DFT results

tetragonal NbZnZr2 (P4/mmm); r2SCAN meta-GGA; V_zz(Zr) 5.85 ×10²¹ V/m²; electric field gradient asymmetry η at the zirconium nucleus 0.00; size of the Zr NMR quadrupolar coupling C_Q 24.9 MHz; highest pure quadrupole resonance frequency of zirconium 7.47 MHz; V_zz(Nb) 6.80 ×10²¹ V/m²; electric field gradient asymmetry η at the niobium nucleus 0.00
tetragonal CrMg14NiO16 (P4/mmm); r²SCAN+U; average volume per atom 9 Å³ per atom
monoclinic C3Ta5Ti (C2/m); r2SCAN meta-GGA; ⟨ε_2^inter⟩ (800–2500 nm) 25
Sc4GeSbTe2 (P2/m); r2SCAN meta-GGA; average Bader charge of Sc 1.59 e; average Bader charge of Ge -1.98 e; average Bader charge of Sb -1.67 e; average Bader charge of Te -1.35 e
CaPd2As (Pnma); r2SCAN meta-GGA; formation energy per atom -0.9 eV/atom
Ta2NiPd6 (P42/mnm); r2SCAN meta-GGA; volume-specific absorption cross-section σ_abs/V of a small sphere in H₂O (400–700 nm) 9.4 μm²/μm³; volume-specific absorption cross-section σ_abs/V of a small sphere in H₂O (700–1350 nm) 3.9 μm²/μm³
Mn5Fe5Si6 (Amm2); r2SCAN meta-GGA; formation energy per atom -0.3 eV/atom
monoclinic C6H12N6O8Pt (P2_1/c); r²SCAN+rVV10; average Bader charge of Pt 0.93 e; average Bader charge of C 1.76 e; average Bader charge of O -1.19 e; average Bader charge of N -1.30 e; average Bader charge of H 0.49 e
trigonal MoO9Sr3Ta2 (P-3m1); r²SCAN+U; magnitude of the Mo spin magnetic moment with spin-orbit coupling 1.51 μ_B; total spin moment (SOC included) 2.02 μB per formula unit
monoclinic C8H3Cl2CuNO4 (P2_1/c); r²SCAN+rVV10; K/μ 2.12; P-wave velocity V_P 4.34 km s⁻¹; transverse speed of sound 2.33 km s⁻¹; Debye sound velocity v_D 2.60 km s⁻¹; Debye temperature 331 K; amorphous limit of the lattice thermal conductivity 0.92 W/(m·K)
tetragonal NbO6Sr2V (I4/m); r²SCAN+U; elastic constant C16 -2.0 GPa
Y2GaAs (Cmcm); r2SCAN meta-GGA; nearest-neighbour spacing d(Ga–Ga) 2.61 angstrom; shortest Y–As bond length 2.81 angstrom
RbAcF4 (P4/mmm); r2SCAN meta-GGA; number of electrons in occupied 2p states per F atom 5.6; F 2p-band center vs. VBM (occupied states) -0.84 eV
CaLa2Cu2O7 (I4/mmm); r2SCAN meta-GGA (remark: With all its spins parallel, the crystal lies 59 meV per spin above this order in r2SCAN, which is far less than in the model. So its spins don't follow the model, and none of these values can be relied on); average spin moment m_s per Cu site including the moments it induces 0.85 μ_B
triclinic CoF12P2 (P-1); r²SCAN+U+rVV10; elastic constant C11 52.5 GPa; elastic constant C12 16.6 GPa; elastic constant C13 14.8 GPa; elastic constant C22 82.8 GPa; elastic constant C23 19.5 GPa; elastic constant C33 40.9 GPa
tetragonal GaMnMoO6 (P4_2nm); r²SCAN+U; effective hole mass parallel to the ab plane 4.6 m_0; hole effective mass along [001] 0.62 m_0
rhombohedral O12S3TiZn (R3c); r2SCAN meta-GGA; V_zz(Zn) -1.20 ×10²¹ V/m²; electric field gradient asymmetry η at the zinc nucleus 0.00; size of the Zn NMR quadrupolar coupling C_Q 3.54 MHz; highest pure quadrupole resonance frequency of zinc 1.06 MHz; V_zz(Ti) -0.60 ×10²¹ V/m²; electric field gradient asymmetry η at the titanium nucleus 0.00
tetragonal Li7N4Nb (P4_2/nmc); r2SCAN meta-GGA; effective hole mass parallel to the ab plane 1.2 m_0; hole effective mass along [001] 3.8 m_0
C13H11N3O2 (P-1); r²SCAN+rVV10; valence-band separation E_v1 − E_v2 0.27 eV
tetragonal Al3CrTi4 (P4/mmm); r2SCAN meta-GGA; volume-specific absorption cross-section σ_abs/V of a small sphere in H₂O (400–700 nm) 12 μm²/μm³; volume-specific absorption cross-section σ_abs/V of a small sphere in H₂O (700–1350 nm) 4.1 μm²/μm³
monoclinic Cu5S2Se2 (Cm); r2SCAN meta-GGA; N(E_F) 0.67 per eV per atom
Sn(IO3)4 (P-1); r²SCAN+rVV10; pressure derivative of the band gap 8.1 meV/GPa; calculated V(dE_g/dV) -0.33 eV; calculated slope of the minimum direct gap vs. ln(V/V_0) -1.17 eV; modulus of hydrostatic compression 40.7 GPa
orthorhombic NNiZr2 (Cmcm); r2SCAN meta-GGA; interband contribution to ε_2 at 0.5 eV 66; interband contribution to ε_2 at 0.75 eV 34; interband contribution to ε_2 at 1 eV 25; interband contribution to ε_2 at 1.25 eV 21; interband contribution to ε_2 at 1.5 eV 21; interband contribution to ε_2 at 2 eV 18
tetragonal BiCuPd2 (P4/mmm); r2SCAN meta-GGA; number of electrons in occupied 6p states per Bi atom 3.0; mean energy of the filled bismuth 6p states measured from the Fermi level -3.91 eV
monoclinic Ca2InO6V (P2_1/c); r2SCAN meta-GGA; effective hole mass parallel to b 4.4 m_0; effective mass of holes at 21° to the ab-plane normal 4.4 m_0; effective hole mass 14° away from the [10−1] direction 5.6 m_0
trigonal NiO6PbU (P312); r²SCAN+U; shortest Ni–O bond length 2.07 angstrom; shortest U–O bond length 2.08 angstrom; shortest Pb–O bond length 2.19 angstrom
tetragonal CaMgSn6 (P4/mmm); r2SCAN meta-GGA; ρλ along the worst axis 15.6 ×10⁻¹⁶ Ω m²
tetragonal Al2CuPd (P4/mmm); r2SCAN meta-GGA; size of the Cu NMR quadrupolar coupling C_Q 1.59 MHz; highest pure quadrupole resonance frequency of copper 0.793 MHz; V_zz(Al) -0.77 ×10²¹ V/m²; electric field gradient asymmetry η at the aluminum nucleus 0.65; size of the Al NMR quadrupolar coupling C_Q 2.73 MHz; highest pure quadrupole resonance frequency of aluminum 0.766 MHz
tetragonal MgO6RuTa (P4_2nm); r2SCAN meta-GGA; AFM–PM transition temperature T_N 115 K; T_ord (mean field) 156 K; asymptotic Curie temperature -147 K; width of the magnon spectrum 30 meV; maximum magnon propagation speed 12 km s⁻¹
orthorhombic FeNdSi2 (Cmcm); r2SCAN meta-GGA; average Bader charge of Nd 1.47 e; average Bader charge of Fe -0.12 e; average Bader charge of Si -0.68 e
C10H12N2O7 (P1); r²SCAN+rVV10; pressure derivative of the band gap -139 meV/GPa; calculated V(dE_g/dV) 2.18 eV; calculated slope of the minimum direct gap vs. ln(V/V_0) 1.54 eV; modulus of hydrostatic compression 15.7 GPa
monoclinic CsI6ScY (C2); r²SCAN+rVV10; electron effective mass along [100] 1.5 m_0; conduction-band effective mass along b 15 m_0; effective electron mass along c* 40 m_0